DFT results

formula & space group & case & functional & remark & result \\
\hline
pseudomorphic Ru/Rh(111) & - & - & rev-vdW-DF2 & the same calculation in r2SCAN+rVV10 missed its lab check on wetting & film growth energy per atom for ML 1 with unstrained bulk metal as the reference (negative sign = wetting) 0.32 eV; film growth energy per atom for monolayer 2, referenced to the relaxed bulk metal -0.10 eV; film growth energy per atom for monolayer 3, referenced to the relaxed bulk metal -0.04 eV; formation energy of the first monolayer per unit area, from the bulk metal and the bare substrate 0.83 J/m2; average energy per atom to desorb the whole first monolayer as free atoms 6.84 eV; energy per atom for the first ML to go subsurface, under the outermost substrate layer -0.34 eV \\
reaction C2H6* → 2 CH3* on Si/Ti-terminated C54-TiSi2(131) (axes a < b < c) & - & - & RPBE//rev-vdW-DF2 & not checked against measurements & ΔE of reaction with adsorbates at infinite separation 0.37 eV \\
*CH$_{3}$NCCH$_{2}$ → *CH$_{2}$CNCH$_{2}$ + *H on RuAl(100) (Al-terminated) & - & - & RPBE//rev-vdW-DF2 & not checked against measurements & ΔE of reaction with adsorbates at infinite separation 0.28 eV \\
AlMe3 adsorbed on GaN(0001), with OH on three in four of the top Ga atoms and H2O on the rest & - & coverage 0.95 × 10¹⁴ cm⁻², molecular state & rev-vdW-DF2//r²SCAN+rVV10 & not checked against measurements; the slab has an unscreened polarization field; the surface is metastable, as it has a lower form; at best metastable, as a reacted form is lower in r2SCAN+rVV10 & binding energy relative to ½ Al2Me6(g) (negative = more stable than the free dimer) -0.64 eV \\
amorphous SiO2 with 4.1 OH per nm² & - & reaction [C4H12NSi]* + Ru(C6H6)(chd) → [C4H12NSi]Ru(C6H6)* + chd (Ru(C6H6)(chd) = (benzene)(1,3-cyclohexadiene)ruthenium) at a full inhibitor layer of bis(dimethylamino)dimethylsilane (bound by SiMe2(NMe2)2 + H* → SiC4H12N* + C2H7N; 2.1 per nm²), 1.45 nm² cell & HSE06-D3(BJ)//r²SCAN+rVV10 & not checked against measurements; from a constrained structure, not a true saddle; one patch of a glass that a learned potential made; the slab has a lower form; the true top may be higher & E$_{TS}$ − E(separated reactants) 2.67 eV; barrier height measured from the adsorbed state 3.46 eV \\
1T-hafnium disulfide & P$\bar{3}$m1, no. 164 & interstitial B atom, chemical potentials referenced to the elemental phases & rev-vdW-DF2 with HSE06 band edges & a lower state may be missing; the guest may have taken a host atom's site; not converged with the cell's size; not checked against measurements & midgap formation energy 1.15 eV; energetically most favorable charge state, Fermi level halfway between VBM and CBM 3 e \\
Si2ON2 & Cmc21 & Ce on Si's site, in the growth that favours it most, with chemical potentials relative to the elements of -3.86 eV for Ce and -1.6 eV for Si & r²SCAN with HSE06 band edges + a polaron self-interaction correction & not converged with the cell's size; not checked against measurements & charge-state +1 formation energy (E$_{F}$ at the VB maximum) 3.43 eV \\
clean TiN(100) & - & reaction HfCl4 → HfCl3* + Cl* at a full inhibitor layer of 3-hexyne (bound by hexyne → C6H9* + ½ H2; 2.8 per nm²), less one molecule per cell,, lateral cell area: 1.78 nm² & rev-vdW-DF2//r²SCAN+rVV10 & not checked against measurements; its electronic state is in doubt & E$_{TS}$ − E(separated reactants) -0.75 eV; barrier height measured from the adsorbed state 0.88 eV; shift of the transition-state energy by the inhibitor, inhibited less uninhibited surface, each at its best site 0.91 eV; ΔE$_{r}$ for forming the adsorbed products from the non-interacting reactants -0.80 eV \\